Calculated properties

- TiWCoCu intermetallic (space group Pm, #6): r2SCAN first-shell ⟨d⟩ at the Co site 2.676 Å
- Co2NiCu2Al5 intermetallic (space group Cm, #8): r2SCAN first-shell ⟨d⟩ at the Co site 2.517 Å